Computed values

| crystal | space group | system | theory | DOS near EF (about ±0.4 eV) [states/eV per atom] |
|---|---|---|---|---|
| CaNi2Ga | P63/mmc | neutral Ni vacancy, 32-atom cell | optB86b-vdW | 0.610 |
| SrZn2InGa | I4mm | neutral Zn vacancy, 25-atom cell | r2SCAN+SOC | 0.386 |
| Ta5W | Cmmm | neutral W vacancy, 24-atom cell | r²SCAN | 1.089 |
| beta′-Mg9Si5 | - | Pb_Si center (site 3 of 3), 1 in 10 | r²SCAN | 0.092 |